Relaxed structures from a DFT study of these cases:
- bis(ethylcyclopentadienyl)ruthenium adsorbed on a full inhibitor layer of butyltrihydroxysilane (bound by Si(nBu)(OH)3 → SiC4H11O3* + ½ H2; 5.4 per nm²) on bare Cu(111)
- the reaction Ru(EtCp)2 → C14H17Ru* + H* (by C-H scission; Ru(EtCp)2 = bis(ethylcyclopentadienyl)ruthenium) at a full inhibitor layer of butyltrihydroxysilane (bound by Si(nBu)(OH)3 → SiC4H11O3* + ½ H2; 5.4 per nm²) on bare Cu(111)
- the reaction Ru(EtCp)2 → Ru(EtCp)* + EtCp* (Ru(EtCp)2 = bis(ethylcyclopentadienyl)ruthenium) at a full inhibitor layer of butyltrihydroxysilane (bound by Si(nBu)(OH)3 → SiC4H11O3* + ½ H2; 5.4 per nm²) on bare Cu(111)
- the reaction [C4H11O3Si]H* + Ru(EtCp)2 → [C4H11O3Si]Ru(EtCp)* + EtCpH (Ru(EtCp)2 = bis(ethylcyclopentadienyl)ruthenium) at a full inhibitor layer of butyltrihydroxysilane (bound by Si(nBu)(OH)3 → SiC4H11O3* + ½ H2; 5.4 per nm²) on bare Cu(111)
- bis(ethylcyclopentadienyl)ruthenium adsorbed on a full inhibitor layer of butyltrihydroxysilane (bound by Si(nBu)(OH)3 → SiC4H11O3* + ½ H2; 5.4 per nm²), less one molecule per cell, on bare Cu(111)
- the reaction Ru(EtCp)2 → C14H17Ru* + H* (by C-H scission; Ru(EtCp)2 = bis(ethylcyclopentadienyl)ruthenium) at a full inhibitor layer of butyltrihydroxysilane (bound by Si(nBu)(OH)3 → SiC4H11O3* + ½ H2; 5.4 per nm²), less one molecule per cell, on bare Cu(111)
- the reaction Ru(EtCp)2 → Ru(EtCp)* + EtCp* (Ru(EtCp)2 = bis(ethylcyclopentadienyl)ruthenium) at a full inhibitor layer of butyltrihydroxysilane (bound by Si(nBu)(OH)3 → SiC4H11O3* + ½ H2; 5.4 per nm²), less one molecule per cell, on bare Cu(111)
- the reaction [C4H10O3Si]H* + Ru(EtCp)2 → [C4H10O3Si]Ru(EtCp)* + EtCpH (Ru(EtCp)2 = bis(ethylcyclopentadienyl)ruthenium) at a full inhibitor layer of butyltrihydroxysilane (bound by Si(nBu)(OH)3 → SiC4H11O3* + ½ H2; 5.4 per nm²), less one molecule per cell, on bare Cu(111)

They can include metastable forms and reference structures, such as a clean host or a free molecule. Learned potentials proposed many of the starting structures, and made any amorphous part.

A slab (C46Cu108H106O24RuSi8), relaxed in r2SCAN+rVV10 with the first 54 atoms held:
293
Lattice="13.0813 0 0 -6.5407 11.3288 0 0 0 35" pbc="T T F"
Cu 2.907 0 6
Cu 7.267 0 6
Cu 11.628 0 6
Cu 0.727 1.259 6
Cu 5.087 1.259 6
Cu 9.448 1.259 6
Cu -1.454 2.518 6
Cu 2.907 2.518 6
Cu 7.267 2.518 6
Cu 0.727 3.776 6
Cu 5.087 3.776 6
Cu 9.448 3.776 6
Cu -1.454 5.035 6
Cu 2.907 5.035 6
Cu 7.267 5.035 6
Cu -3.634 6.294 6
Cu 0.727 6.294 6
Cu 5.087 6.294 6
Cu -1.454 7.553 6
Cu 2.907 7.553 6
Cu 7.267 7.553 6
Cu -3.634 8.811 6
Cu 0.727 8.811 6
Cu 5.087 8.811 6
Cu -5.814 10.07 6
Cu -1.453 10.07 6
Cu 2.907 10.07 6
Cu 1.454 0 8.055
Cu 5.814 0 8.055
Cu 10.174 0 8.055
Cu -0.727 1.259 8.055
Cu 3.634 1.259 8.055
Cu 7.994 1.259 8.055
Cu 1.454 2.518 8.055
Cu 5.814 2.518 8.055
Cu 10.174 2.518 8.055
Cu -0.727 3.776 8.055
Cu 3.634 3.776 8.055
Cu 7.994 3.776 8.055
Cu -2.907 5.035 8.055
Cu 1.454 5.035 8.055
Cu 5.814 5.035 8.055
Cu -0.727 6.294 8.055
Cu 3.634 6.294 8.055
Cu 7.994 6.294 8.055
Cu -2.907 7.553 8.055
Cu 1.454 7.553 8.055
Cu 5.814 7.553 8.055
Cu -5.087 8.811 8.055
Cu -0.727 8.811 8.055
Cu 3.634 8.811 8.055
Cu -2.907 10.07 8.055
Cu 1.454 10.07 8.055
Cu 5.814 10.07 8.055
Cu 4.336 0.003 10.079
Cu 13.05 0.003 10.114
Cu 6.546 1.25 10.103
Cu 10.897 1.228 10.1
Cu -0.024 2.48 10.12
Cu 4.356 2.537 10.129
Cu 8.698 2.503 10.069
Cu 10.91 3.742 10.077
Cu 2.199 3.761 10.12
Cu 0.009 5.012 10.057
Cu 4.351 5.014 10.128
Cu 8.724 5.038 10.122
Cu -2.186 6.267 10.094
Cu 2.163 6.27 10.139
Cu 6.559 6.278 10.122
Cu -0.023 7.51 10.118
Cu 4.351 7.536 10.07
Cu 8.714 7.531 10.093
Cu -2.175 8.8 10.095
Cu 2.16 8.782 10.117
Cu 6.508 8.784 10.093
Cu -0.003 10.045 10.093
Cu 4.335 10.047 10.141
Cu -4.37 10.075 10.072
Cu 2.15 11.288 10.116
Cu 2.169 1.26 10.162
Cu 6.547 3.771 10.168
Cu 9.423 1.212 12.04
Cu 5.071 1.288 12.049
Cu 0.744 3.701 12.043
Cu 9.462 3.74 12.044
Cu -1.427 4.935 12.045
Cu -3.659 8.833 12.049
Cu 7.238 10.071 12.03
Cu 5.126 6.277 12.06
Cu 2.927 7.512 12.103
Cu -1.51 7.566 12.137
Cu 7.284 7.596 12.14
Cu 0.696 8.7 12.121
Cu -1.487 10.088 12.069
Cu 0.701 1.23 12.212
Cu 2.934 2.51 12.225
Cu 7.31 2.48 12.18
Cu 11.591 2.457 12.173
Cu 5.143 3.806 12.234
Cu 2.911 5.036 12.193
Cu 7.346 5.063 12.217
Cu 0.697 6.204 12.176
Cu -3.58 6.28 12.174
Cu 5.078 8.78 12.152
Cu 2.813 10.047 12.176
Cu -3.653 11.301 12.166
Cu 0.688 11.299 12.162
Cu 5.046 11.26 12.192
O -0.456 5.335 13.783
O 4.336 8.041 13.849
O -0.537 10.886 13.779
O -2.518 7.011 13.879
O 7.641 8.044 14.024
O 7.621 2.428 14.104
O 11.08 2.462 14.051
O 2.779 5.273 14.119
O 0.105 8.336 14.112
O 7.978 5.383 14.25
O 2.432 9.855 14.231
O -3.66 11.093 14.211
O 0.704 1.255 14.313
O 3.086 2.596 14.313
O 5.463 4.029 14.318
O 4.893 11.14 14.269
H 8.875 5.018 14.534
H 0.739 2.204 14.641
H 3.934 2.197 14.65
H 10.63 3.742 14.649
H 5.556 4.967 14.64
H 0.905 7.913 14.585
H -2.419 8.378 14.621
H -3.068 10.339 14.554
H 5.725 10.736 14.638
H 2.505 10.78 14.634
H 5.592 0.849 14.704
H 8.604 1.525 14.745
H 0.366 4.311 14.676
Si -1.679 5.886 14.732
H 5.271 7.075 14.715
H 7.365 9.31 14.734
H 2.427 6.543 14.783
Si -0.568 9.658 14.844
Si 3.3 8.635 14.949
Si 10.874 1.196 15.019
O 10.331 4.652 15.008
Si 7.476 6.778 15.012
Si 6.427 2.897 15.07
Si 2.566 3.991 15.063
O -2.167 9.259 15.058
Si 1.586 0.143 15.154
O 9.265 0.867 15.174
O 5.347 1.646 15.248
O 0.942 3.672 15.196
O 5.866 6.464 15.24
O 2.181 7.447 15.215
O 7.132 10.178 15.239
H 0.014 6.729 16.287
C -1.052 6.495 16.388
H 5.074 9.423 16.445
H 0.863 10.878 16.418
H -3.973 7.817 16.462
C 0.192 10.015 16.497
H -0.702 2.207 16.637
H 8.055 3.786 16.637
C 8.404 6.988 16.609
H -1.547 7.45 16.6
C 4.011 9.193 16.575
C 11.649 1.392 16.7
C 6.989 3.54 16.724
C 3.368 4.155 16.733
H 4.103 4.965 16.66
H 9.025 6.094 16.742
H 0.831 9.157 16.746
C 2.087 0.768 16.825
H 3.153 1.021 16.781
H 3.526 10.147 16.824
H 12.224 0.483 16.918
H 3.95 3.243 16.911
H 6.477 4.497 16.889
H 1.564 1.719 16.981
H -0.649 4.667 17.486
H -1.364 11.16 17.474
C -1.244 5.581 17.602
H 4.413 7.312 17.562
H -1.561 9.426 17.627
C -0.812 10.226 17.633
H 10.175 2.61 17.721
H -2.288 5.251 17.671
H 2.79 7.913 17.834
C 3.837 8.227 17.75
H 7.046 8.165 17.823
H 9.916 0.887 17.909
C 10.697 1.657 17.871
H 7.403 1.756 17.876
C 6.769 2.647 17.948
C 2.464 4.403 17.943
H 1.984 5.385 17.854
C 7.608 7.226 17.895
H 5.735 2.279 17.972
H 1.647 3.671 17.972
H 6.86 6.436 18.03
H -4.061 10.309 17.984
H -5.742 10.792 17.994
C -4.719 11.185 18.027
C -0.858 6.289 18.899
H 0.205 6.558 18.858
H -1.406 7.239 18.955
H -3.859 8.106 19.005
H 5.303 9.223 18.972
C -0.138 10.255 18.996
H 0.573 11.089 19.026
H -0.861 2.459 19.147
H 9.15 6.361 19.101
C 8.528 7.263 19.111
C 4.277 8.845 19.073
H 0.459 9.342 19.114
C 11.446 1.684 19.198
C 7.065 3.389 19.247
H 8.107 3.732 19.232
C 3.255 4.329 19.244
H 4.043 5.09 19.218
C 2.032 0.597 19.343
H 11.977 0.731 19.318
H 3.77 3.361 19.282
H 6.45 4.297 19.274
H 3.651 9.723 19.282
H 3.056 0.987 19.371
H 1.378 1.477 19.355
H -1.749 11.274 20.018
H -0.616 4.51 20.119
C -1.142 5.467 20.148
H 4.864 7.016 20.065
H -1.817 9.516 20.143
C -1.138 10.375 20.134
H -2.21 5.255 20.24
C 4.196 7.864 20.231
H 10.009 2.87 20.309
H 3.18 7.476 20.339
C 10.547 1.924 20.4
C 7.793 7.356 20.439
H 9.805 1.127 20.493
H 7.403 1.652 20.512
C 6.801 2.563 20.498
C 2.406 4.503 20.492
H 1.878 5.46 20.485
H 7.138 8.229 20.471
H 5.751 2.263 20.553
H 1.654 3.713 20.568
H 7.171 6.471 20.601
H -4.149 10.177 20.574
H -5.821 10.733 20.587
C -4.78 11.068 20.569
H 1.781 10.741 20.989
H -0.829 5.988 21.056
H -0.649 10.424 21.106
H 4.468 8.328 21.181
H 11.119 1.955 21.331
H 8.49 7.431 21.277
H 7.035 3.126 21.404
H 3.018 4.468 21.397
H 0.588 8.356 21.388
H 1.949 0.289 21.494
C 1.997 10.053 21.79
C 1.361 8.792 22.006
H -1.513 8.127 22.643
C 2.968 10.233 22.819
H -2.992 9.039 22.937
H 3.617 11.087 22.935
H -1.681 11.063 22.989
H 2.182 6.081 23.111
C 1.932 8.182 23.165
C -2.339 8.263 23.344
H 0.548 6.606 23.448
H -2.914 7.337 23.387
H 6.687 1.556 23.741
C 1.598 6.817 23.677
C 2.927 9.084 23.666
Ru 0.986 10.08 23.725
C -1.01 10.971 23.829
C 6.498 0.613 24.229
H 3.544 8.924 24.537
C -1.815 8.643 24.724
C -0.947 9.862 24.733
H -1.248 7.809 25.149
C 1.855 6.625 25.166
C 7.165 0.115 25.388
H 2.913 6.75 25.404
H -2.664 8.807 25.399
H 1.561 5.625 25.486
H 1.294 7.356 25.75
C 0.066 10.166 25.697
H 7.948 0.616 25.936
H 0.351 9.535 26.525

A slab (C46Cu108H106O24RuSi8), relaxed in r2SCAN+rVV10 with the first 54 atoms held:
293
Lattice="13.0813 0 0 -6.5407 11.3288 0 0 0 35" pbc="T T F"
Cu 2.907 0 6
Cu 7.267 0 6
Cu 11.628 0 6
Cu 0.727 1.259 6
Cu 5.087 1.259 6
Cu 9.448 1.259 6
Cu -1.454 2.518 6
Cu 2.907 2.518 6
Cu 7.267 2.518 6
Cu 0.727 3.776 6
Cu 5.087 3.776 6
Cu 9.448 3.776 6
Cu -1.454 5.035 6
Cu 2.907 5.035 6
Cu 7.267 5.035 6
Cu -3.634 6.294 6
Cu 0.727 6.294 6
Cu 5.087 6.294 6
Cu -1.454 7.553 6
Cu 2.907 7.553 6
Cu 7.267 7.553 6
Cu -3.634 8.811 6
Cu 0.727 8.811 6
Cu 5.087 8.811 6
Cu -5.814 10.07 6
Cu -1.453 10.07 6
Cu 2.907 10.07 6
Cu 1.454 0 8.055
Cu 5.814 0 8.055
Cu 10.174 0 8.055
Cu -0.727 1.259 8.055
Cu 3.634 1.259 8.055
Cu 7.994 1.259 8.055
Cu 1.454 2.518 8.055
Cu 5.814 2.518 8.055
Cu 10.174 2.518 8.055
Cu -0.727 3.776 8.055
Cu 3.634 3.776 8.055
Cu 7.994 3.776 8.055
Cu -2.907 5.035 8.055
Cu 1.454 5.035 8.055
Cu 5.814 5.035 8.055
Cu -0.727 6.294 8.055
Cu 3.634 6.294 8.055
Cu 7.994 6.294 8.055
Cu -2.907 7.553 8.055
Cu 1.454 7.553 8.055
Cu 5.814 7.553 8.055
Cu -5.087 8.811 8.055
Cu -0.727 8.811 8.055
Cu 3.634 8.811 8.055
Cu -2.907 10.07 8.055
Cu 1.454 10.07 8.055
Cu 5.814 10.07 8.055
Cu 4.335 0.002 10.079
Cu 13.05 0.003 10.114
Cu 6.546 1.249 10.103
Cu 10.896 1.228 10.101
Cu -0.025 2.479 10.12
Cu 4.355 2.536 10.129
Cu 8.698 2.502 10.069
Cu 10.909 3.741 10.077
Cu 2.198 3.761 10.119
Cu 0.01 5.011 10.057
Cu 4.35 5.014 10.128
Cu 8.724 5.038 10.121
Cu -2.186 6.267 10.094
Cu 2.164 6.27 10.141
Cu 6.559 6.278 10.122
Cu -0.023 7.509 10.117
Cu 4.351 7.535 10.07
Cu 8.713 7.531 10.093
Cu -2.175 8.799 10.094
Cu 2.161 8.781 10.118
Cu 6.508 8.784 10.093
Cu -0.002 10.044 10.093
Cu 4.334 10.046 10.14
Cu -4.371 10.075 10.071
Cu 2.149 11.287 10.116
Cu 2.168 1.26 10.162
Cu 6.547 3.77 10.169
Cu 9.421 1.211 12.04
Cu 5.069 1.287 12.049
Cu 0.743 3.699 12.043
Cu 9.46 3.74 12.044
Cu -1.428 4.933 12.045
Cu -3.658 8.833 12.046
Cu 7.238 10.069 12.03
Cu 5.126 6.274 12.059
Cu 2.93 7.51 12.108
Cu -1.509 7.564 12.136
Cu 7.284 7.596 12.141
Cu 0.696 8.698 12.12
Cu -1.488 10.087 12.069
Cu 0.698 1.228 12.213
Cu 2.931 2.508 12.225
Cu 7.309 2.478 12.182
Cu 11.589 2.456 12.174
Cu 5.14 3.804 12.234
Cu 2.909 5.033 12.193
Cu 7.345 5.062 12.217
Cu 0.696 6.202 12.176
Cu -3.582 6.281 12.172
Cu 5.079 8.78 12.151
Cu 2.812 10.046 12.176
Cu -3.654 11.3 12.167
Cu 0.686 11.298 12.163
Cu 5.045 11.258 12.192
O -0.464 5.332 13.786
O 4.314 8.027 13.838
O -0.539 10.881 13.78
O -2.528 7.008 13.875
O 7.623 8.04 14.03
O 7.614 2.424 14.106
O 11.075 2.456 14.053
O 2.768 5.268 14.119
O 0.098 8.328 14.109
O 7.963 5.378 14.248
O 2.424 9.847 14.231
O -3.666 11.091 14.214
O 0.697 1.25 14.314
O 3.078 2.592 14.313
O 5.454 4.023 14.317
O 4.888 11.134 14.269
H 8.862 5.014 14.53
H 0.729 2.2 14.642
H 10.619 3.735 14.645
H 5.546 4.96 14.641
H 0.894 7.903 14.585
H -2.426 8.374 14.617
H -3.074 10.335 14.555
H 5.72 10.732 14.639
H 2.496 10.773 14.633
H 5.585 0.842 14.704
H 8.594 1.519 14.741
H 3.926 2.192 14.65
H 0.357 4.307 14.678
Si -1.691 5.881 14.729
H 5.256 7.063 14.715
H 7.359 9.306 14.739
H 2.414 6.535 14.786
Si -0.574 9.651 14.842
Si 3.289 8.624 14.947
Si 10.866 1.189 15.019
O 10.317 4.647 14.998
Si 7.462 6.771 15.013
Si 6.418 2.891 15.072
Si 2.556 3.985 15.063
O -2.173 9.254 15.054
Si 1.581 0.141 15.156
O 9.257 0.859 15.168
O 5.339 1.639 15.247
O 0.933 3.668 15.198
O 5.852 6.456 15.244
O 2.17 7.438 15.222
O 7.129 10.175 15.245
H -0.013 6.742 16.292
C -1.075 6.488 16.389
H 5.073 9.416 16.428
H 0.861 10.863 16.42
H -3.981 7.805 16.455
C 0.184 10.004 16.497
H 8.042 3.787 16.639
H 4.1 4.963 16.646
C 8.394 6.979 16.607
H -1.587 7.431 16.611
C 4.01 9.186 16.566
C 11.633 1.381 16.704
H -0.731 2.209 16.653
C 6.977 3.535 16.727
C 3.362 4.156 16.731
H 9.014 6.084 16.74
C 2.08 0.776 16.825
H 3.146 1.03 16.781
H 0.815 9.142 16.752
H 3.528 10.143 16.81
H 12.223 0.479 16.913
H 3.942 3.244 16.917
H 6.46 4.488 16.896
H 1.556 1.729 16.971
H -0.638 4.656 17.467
H -1.373 11.161 17.458
C -1.253 5.556 17.592
H 4.423 7.319 17.574
H -1.58 9.429 17.617
C -0.826 10.225 17.625
H 10.136 2.559 17.739
H -2.289 5.205 17.653
H 1.965 5.394 17.828
C 3.847 8.234 17.755
H 7.04 8.159 17.822
H 9.904 0.83 17.897
C 10.673 1.612 17.875
H 7.398 1.746 17.869
C 6.763 2.637 17.948
C 2.466 4.424 17.941
C 7.607 7.223 17.897
H 2.801 7.92 17.853
H 5.73 2.268 17.975
H 1.665 3.677 18.003
H 6.865 6.43 18.045
H -4.058 10.337 18.011
H -5.745 10.801 17.999
C -4.727 11.206 18.036
C -0.885 6.254 18.9
H 0.171 6.551 18.865
H 5.323 9.254 18.942
H -1.457 7.188 18.97
H -3.854 8.122 18.981
C -0.165 10.257 18.994
H 0.557 11.083 19.025
H 9.165 6.377 19.098
C 8.538 7.276 19.104
C 4.3 8.873 19.065
H 0.42 9.338 19.125
C 11.416 1.627 19.206
H -0.914 2.426 19.179
C 7.064 3.372 19.25
H 8.106 3.716 19.232
C 3.275 4.41 19.233
H 4.048 5.184 19.167
C 2.003 0.637 19.345
H 11.974 0.688 19.304
H 1.336 1.506 19.342
H 3.81 3.454 19.299
H 6.449 4.28 19.285
H 3.673 9.752 19.267
H 3.021 1.043 19.377
H -1.783 11.297 19.981
H -0.58 4.47 20.097
C -1.148 5.403 20.133
H 4.894 7.053 20.07
H -1.857 9.542 20.136
C -1.176 10.399 20.119
H -2.207 5.142 20.209
C 4.241 7.912 20.241
H 9.935 2.737 20.341
C 10.507 1.808 20.412
H 1.878 5.551 20.442
C 7.816 7.382 20.438
H 3.224 7.54 20.389
H 9.792 0.985 20.486
H 7.408 1.626 20.501
C 6.807 2.538 20.497
C 2.443 4.616 20.488
H 7.159 8.253 20.467
H 5.756 2.238 20.556
H 1.724 3.803 20.621
H 7.198 6.497 20.617
H -4.16 10.237 20.601
H -5.842 10.763 20.588
C -4.807 11.117 20.578
H 1.757 10.56 21.021
H -0.868 5.922 21.053
H -0.696 10.463 21.096
H 4.548 8.389 21.173
H 11.076 1.839 21.344
H 8.522 7.469 21.267
H 0.369 8.27 21.343
H 7.046 3.095 21.406
H 3.073 4.654 21.38
H 1.9 0.352 21.499
C 1.887 9.848 21.821
C 1.151 8.636 21.993
H -1.759 8.048 22.696
C 2.834 9.938 22.883
H -3.193 9.039 22.961
H 3.546 10.735 23.032
H -1.804 10.995 22.962
H 1.692 5.849 23.084
C 1.636 7.967 23.161
H 0.111 6.52 23.41
C -2.579 8.244 23.39
H -3.199 7.349 23.457
H 6.636 1.434 23.666
C 1.173 6.631 23.651
C 2.68 8.782 23.708
Ru 0.82 9.924 23.724
C -1.135 10.899 23.803
C 6.411 0.511 24.178
H 3.256 8.56 24.593
C -1.118 9.814 24.738
C -2.041 8.637 24.761
C 1.392 6.404 25.141
H -1.516 7.789 25.212
C 7.057 0.019 25.351
H 0.994 5.436 25.45
H 2.454 6.419 25.393
H -2.883 8.861 25.428
H 0.9 7.184 25.725
C -0.093 10.103 25.695
H 7.855 0.505 25.889
H 0.163 9.486 26.543

A slab (C42Cu108H95O21RuSi7), relaxed in r2SCAN+rVV10 with the first 54 atoms held:
274
Lattice="13.0813 0 0 -6.5407 11.3288 0 0 0 35" pbc="T T F"
Cu 2.907 0 6
Cu 7.267 0 6
Cu 11.628 0 6
Cu 0.727 1.259 6
Cu 5.087 1.259 6
Cu 9.448 1.259 6
Cu -1.454 2.518 6
Cu 2.907 2.518 6
Cu 7.267 2.518 6
Cu 0.727 3.776 6
Cu 5.087 3.776 6
Cu 9.448 3.776 6
Cu -1.454 5.035 6
Cu 2.907 5.035 6
Cu 7.267 5.035 6
Cu -3.634 6.294 6
Cu 0.727 6.294 6
Cu 5.087 6.294 6
Cu -1.454 7.553 6
Cu 2.907 7.553 6
Cu 7.267 7.553 6
Cu -3.634 8.811 6
Cu 0.727 8.811 6
Cu 5.087 8.811 6
Cu -5.814 10.07 6
Cu -1.453 10.07 6
Cu 2.907 10.07 6
Cu 1.454 0 8.055
Cu 5.814 0 8.055
Cu 10.174 0 8.055
Cu -0.727 1.259 8.055
Cu 3.634 1.259 8.055
Cu 7.994 1.259 8.055
Cu 1.454 2.518 8.055
Cu 5.814 2.518 8.055
Cu 10.174 2.518 8.055
Cu -0.727 3.776 8.055
Cu 3.634 3.776 8.055
Cu 7.994 3.776 8.055
Cu -2.907 5.035 8.055
Cu 1.454 5.035 8.055
Cu 5.814 5.035 8.055
Cu -0.727 6.294 8.055
Cu 3.634 6.294 8.055
Cu 7.994 6.294 8.055
Cu -2.907 7.553 8.055
Cu 1.454 7.553 8.055
Cu 5.814 7.553 8.055
Cu -5.087 8.811 8.055
Cu -0.727 8.811 8.055
Cu 3.634 8.811 8.055
Cu -2.907 10.07 8.055
Cu 1.454 10.07 8.055
Cu 5.814 10.07 8.055
Cu 10.883 1.228 10.086
Cu 6.493 1.259 10.101
Cu 0.014 2.501 10.096
Cu 8.716 2.491 10.114
Cu 2.183 3.749 10.083
Cu 6.523 3.753 10.095
Cu 10.894 3.783 10.098
Cu -0.029 5.033 10.098
Cu 4.365 5.013 10.115
Cu 8.736 5.024 10.107
Cu 2.169 6.277 10.056
Cu 6.536 6.291 10.1
Cu -0.013 7.526 10.092
Cu 4.376 7.545 10.104
Cu 8.711 7.516 10.118
Cu -2.166 8.801 10.115
Cu 2.177 8.819 10.064
Cu 6.531 8.78 10.115
Cu 4.373 10.044 10.115
Cu -4.365 10.063 10.082
Cu -0.038 10.063 10.078
Cu 2.168 11.322 10.062
Cu 6.513 11.327 10.127
Cu 2.171 1.234 10.173
Cu 4.338 2.503 10.162
Cu -2.197 6.28 10.17
Cu -2.205 11.306 10.183
Cu 11.616 2.496 12.034
Cu 7.27 5.009 12.04
Cu 2.896 7.573 12.028
Cu 0.74 8.822 12.048
Cu 0.699 11.323 12.03
Cu 9.419 1.235 12.134
Cu 7.248 2.478 12.126
Cu 0.686 3.749 12.068
Cu 9.426 3.721 12.119
Cu 2.944 5.049 12.054
Cu 5.08 6.287 12.123
Cu 0.718 6.358 12.105
Cu -3.619 8.785 12.05
Cu 2.858 10.033 12.076
Cu 7.258 10.046 12.06
Cu 0.669 1.241 12.206
Cu 5.042 1.234 12.212
Cu 2.857 2.498 12.203
Cu 5.115 3.754 12.19
Cu -1.459 4.986 12.215
Cu 9.435 6.275 12.248
Cu -1.442 7.549 12.153
Cu 7.285 7.552 12.17
Cu 5.084 8.823 12.215
Cu -1.43 10.047 12.242
Cu -3.68 11.265 12.237
Cu 5.077 11.315 12.195
O 1.501 5.144 13.465
O 3.482 11.295 13.618
O 9.573 3.466 14.143
O 4.928 6.225 14.177
O -0.824 7.427 14.159
O 5.068 8.814 14.217
O -0.999 10.044 14.25
O 0.467 1.177 14.262
O 5.195 3.771 14.255
O -1.444 5.001 14.312
O 9.295 6.148 14.322
O 7.28 7.496 14.252
O -4.174 10.764 14.288
O 4.967 1.206 14.364
O 2.739 3.032 14.394
H 8.707 3.074 14.436
H 3.695 3.333 14.394
H 5.115 5.25 14.385
H -1.032 6.445 14.365
H 8.026 6.821 14.442
H 5.137 0.234 14.528
H 3.429 8.643 14.548
H 0.337 2.102 14.645
O 7.368 2.293 14.559
H -3.777 9.908 14.61
H 7.602 1.308 14.69
O 2.524 9 14.732
H 0.395 10.627 14.657
Si 1.743 4.282 14.822
Si 5.75 7.499 14.846
H -0.457 4.084 14.891
Si 10.114 4.865 14.865
H -3.351 7.691 14.923
Si 2.734 10.622 14.912
Si 5.787 2.484 15.01
O 1.182 11.184 14.955
Si -1.349 8.701 15.072
H 6.059 9.917 15.098
O 0.346 3.531 15.225
O -2.995 8.575 15.2
Si 1.205 0.098 15.27
O 6.684 10.31 15.756
H 3.536 5.318 16.055
H 2.118 6.331 16.091
C 2.451 5.29 16.206
H 2.855 1.365 16.524
C 3.502 11.08 16.537
H 4.592 11.112 16.452
H 11.145 2.728 16.55
H 7.278 5.884 16.569
H 0.526 8.599 16.604
C 9.966 4.553 16.694
C 5.679 7.381 16.692
C -0.56 8.665 16.747
H 9.72 0.77 16.79
C 1.889 0.915 16.782
C 5.666 2.597 16.855
H 8.964 4.13 16.867
H 1.221 1.756 17.013
H 4.688 7 16.954
H 4.676 2.976 17.14
H -0.847 6.553 17.14
H 5.724 8.399 17.09
H 6.841 0.792 17.175
H 6.38 3.372 17.168
C -2.048 3.589 17.222
H -1.075 4.089 17.207
H -3.084 5.488 17.259
C 6.799 6.524 17.322
H 8.216 8.144 17.28
H -0.745 9.622 17.251
H 3.387 9.088 17.365
H 5.125 0.597 17.458
C 5.964 1.292 17.603
C 2.145 4.782 17.618
C -1.06 7.517 17.626
C 3.092 10.105 17.649
H 2.353 3.707 17.694
H -2.151 7.579 17.714
H 1.998 10.077 17.74
H 1.073 4.89 17.826
H -3.821 10.531 17.832
C 2.014 0.023 18.021
C 7.866 7.388 17.993
H 6.378 5.838 18.066
H 8.734 6.769 18.239
H -5.49 10.873 18.227
H 12.199 1.463 18.516
H 4.014 5.353 18.502
H 9.855 2.466 18.633
C 10.763 3.082 18.631
H 2.778 6.593 18.584
C 2.944 5.514 18.688
H 4.782 10.547 18.897
H 3.448 1.25 19.048
H 0.63 7.395 18.954
C -0.458 7.511 19.027
C 3.696 10.435 19.008
C 6.201 1.512 19.092
H 6.51 8.707 19.079
C 2.465 0.809 19.249
H 7.101 2.121 19.223
C -1.137 2.294 19.18
H 9.865 0.082 19.343
H -0.254 2.935 19.258
H 10.55 3.934 19.283
C 7.364 8.051 19.269
H 1.78 1.651 19.395
H 5.381 2.112 19.506
H -0.838 5.425 19.482
H -0.629 8.489 19.49
H 0.63 10.943 19.487
H 8.389 5.028 19.65
H -4.936 8.66 19.728
H 3.851 8.416 19.783
H -1.11 10.936 19.777
C 6.338 0.211 19.867
C -1.046 6.413 19.902
H -2.133 6.512 19.979
H 7.058 7.298 20
C 2.593 5.066 20.098
C 3.395 9.372 20.056
H 11.742 1.877 20.169
H 2.812 4.003 20.236
H 2.318 9.207 20.154
H 1.53 5.215 20.302
C 7.903 4.468 20.435
H 5.782 5.194 20.351
H -3.372 10.43 20.394
C -4.022 11.301 20.519
C 6.526 4.557 20.807
H -5.016 10.934 20.785
H 6.516 0.396 20.929
H 3.155 5.624 20.851
H -0.637 6.434 20.915
H 3.779 9.653 21.039
H 9.556 3.194 21.255
C 8.521 3.495 21.28
H 2.9 0.548 21.365
H 4.402 2.663 21.84
C 6.28 3.639 21.878
C 7.523 2.987 22.166
H 4.864 6.767 22.167
H 7.412 8.018 22.268
H -3.151 7.088 22.424
C 4.949 3.352 22.498
H 4.361 4.274 22.517
Ru 7.76 5.127 22.508
H 5.102 8.395 22.793
H 7.683 2.238 22.927
C 9.099 6.769 23.035
C 7.762 7.262 22.954
C 4.742 7.398 23.051
H 3.678 7.479 23.276
H 5.52 1.777 23.883
C 5.028 2.752 23.895
C 6.964 6.582 23.932
C 9.143 5.781 24.064
C 5.517 6.82 24.229
H 4.031 2.612 24.315
H 10.012 5.219 24.37
H 5.597 3.403 24.561
C 7.83 5.668 24.615
H 5.064 5.877 24.55
H 5.436 7.502 25.085
H 7.535 5.006 25.416
